First-principles data

SrYAuTe3 [P21/m] by r2SCAN+rVV10 -> gap slope with pressure -45.4 meV/GPa, computed gap slope with log volume 1.76 eV, computed least direct gap slope with log volume 1.13 eV, hydrostatic bulk modulus 38.7 GPa
GeIrS3 [P21/m] by r2SCAN+rVV10 -> unscreened plasma energy of free electrons 1.85 eV, least unscreened plasma energy over polarisations 1.50 eV, lowest plasmon 21.35 eV, interband onset 0.70 eV, sunlight absorbed by an opaque piece 62 %, daylight through a 10 nm film 34 %
Li6GeBr8 [Fm-3m] by r2SCAN shifted to the HSE06 gap -> refractive index at long wavelengths 1.97, electronic permittivity 3.87, refractive index at 589 nm 2.03, Abbe number 21, onset of direct absorption at 1 per μm 4.21 eV, computed onset above band gap 0.27 eV
MgAg3Sn2 [Cmcm] by r²SCAN -> width of hyperbolic range 0.00 eV, mean interband ε2 from 800 to 2500 nm 65
Ba8Sb5S [I-4] by r2SCAN+rVV10 -> volume 39.3 Å³/atom
Nb2BSb [P63/mmc], 121Sb Mössbauer spectrum by r²SCAN -> isomer shift against InSb (Sb) 0.92 mm/s, quadrupole coupling (Sb) 6.80 mm/s, field gradient Vzz (Sb) -15.5 ×10²¹ V/m², field gradient's asymmetry (Sb) 0.00
YGaSn [I41md] by r²SCAN -> mean Bader charge (Y) 1.59 e, mean Bader charge (Ga) -0.69 e, mean Bader charge (Sn) -0.90 e
GaCl3 [C2/m] by r2SCAN+rVV10 -> mean Bader charge (Ga) 1.64 e, mean Bader charge (Cl) -0.55 e
C14H18Cl2N2O2Pd [P21/c] by r2SCAN+rVV10 -> mean Bader charge (N) -1.12 e, mean Bader charge (H) 0.15 e, mean Bader charge (Pd) 0.70 e, mean Bader charge (C) 0.17 e, mean Bader charge (O) -1.16 e, mean Bader charge (Cl) -0.59 e
ordered AgCd0.5Zn0.5F4 [P-1] by r²SCAN -> net magnetic moment 0.00 μB/atom
CsMg4Sb2As [P4/mmm] by r2SCAN+rVV10 shifted to the HSE06 gap -> computed onset above band gap 0.12 eV, onset of direct absorption at 10 per μm 2.88 eV, direct absorption at 589 nm 1.4 per μm, efficiency of an ideal solar cell 0.5 μm thick by direct absorption 24.9 %
CoTcF6 [R-3] by r2SCAN+U -> nearest neighbours (Tc–F) 1.94 Å, nearest neighbours (Co–F) 2.03 Å
Ag4Zn2Ga [Cmmm] by r²SCAN -> shear modulus 28.4 GPa, Young's modulus 77.3 GPa, Poisson ratio 0.36, density 8.80 g/cm³, hydrostatic bulk modulus 91.0 GPa, universal anisotropy index 1.4
21R hexagonal perovskite Ba7Ca2Mn5O20 by r2SCAN+U -> net magnetic moment 0.00 μB/atom
CaTcF6 [P312] by r²SCAN -> hole mass (in the ab plane) 48 m_e
ScCu2Zn2Ga2 [C2/m] by r²SCAN -> resistivity times mean free path along worst axis 17.4 ×10⁻¹⁶ Ω m²
LaMnAlGe2 [I-4m2] by r²SCAN -> quadrupole coupling size (Mn) 16.9 MHz, highest NQR line (Mn) 5.06 MHz, field gradient Vzz (Al) 0.55 ×10²¹ V/m², field gradient's asymmetry (Al) 0.00, quadrupole coupling size (Al) 1.94 MHz, highest NQR line (Al) 0.582 MHz
LaCe2Rh2Pd2Si4 [Immm] by r²SCAN -> plasma frequency 2.05 eV, rms Fermi velocity 2.19 ×10⁵ m/s, resistivity times mean free path 29.5 ×10⁻¹⁶ Ω m², lowest plasma frequency 1.94 eV, highest plasma frequency 2.20 eV, resistivity times mean free path along best axis 25.1 ×10⁻¹⁶ Ω m²
MnScInS3 [Pnma] by r²SCAN -> mean Bader charge (Mn) 1.14 e, mean Bader charge (Sc) 1.86 e, mean Bader charge (In) 0.66 e, mean Bader charge (S) -1.22 e
H5As3O10 [P-1] by r2SCAN+rVV10 -> electron mass (at 8° from [1−1−1]) 0.49 m_e, electron mass (at 23° from [101]) 0.57 m_e, electron mass (at 18° from [110]) 0.59 m_e
Ba3Fe2RhO9 [P63mc] by r2SCAN+U -> net magnetic moment 0.20 μB/atom
C18H26N6O10 [P-1] by HSE -> computed band gap 4.73 eV
wurtzite-stannite copper cadmium germanium sulfide by HSE -> computed band gap 1.68 eV; vs lab value: band gap = 2.05 eV (orthorhombic)
Cs2CePu2Se6 [C2/m] by HSE -> computed band gap 1.02 eV
MgZn2-type DyTc2 by r²SCAN -> mean Bader basin volume (Dy) 15.6 Å³, mean Bader basin volume (Tc) 19.5 Å³
MnGaMoO6 [P42nm] by r2SCAN+U -> formation energy -1.98 eV/atom
MnV4S8 [F-43m] by r²SCAN -> other spins edge below the valence band top 0.95 eV, other spins edge above the conduction band bottom 0.10 eV
LaYRh [P21/c] by r²SCAN -> width of hyperbolic range 0.00 eV, mean interband ε2 from 800 to 2500 nm 35
TaO2(OH) [P1] by r²SCAN -> electron mass (along [011]) 0.49 m_e, electron mass (along [110]) 0.76 m_e, electron mass (along [101]) 13 m_e
La4PdPt2 [C2/m] by r²SCAN -> bulk modulus 49 GPa
CaIrO3-type sodium zinc fluoride by r2SCAN+SOC -> valence spin splitting 0.00 meV, valence spin splitting coefficient α 0.00 eV Å, conduction spin splitting 0.00 meV, conduction spin splitting coefficient α 0.00 eV Å
Sr2SnS4 [P21/c] by r2SCAN+rVV10 -> electron mass (at 10° from [101]) 0.34 m_e, electron mass (along b) 0.41 m_e, electron mass (at 9° from [10−1]) 0.64 m_e